r2SCAN gives hexagonal AgAu3P4Si4 in P63mc a magnetic moment per atom of 0.00 μB per atom.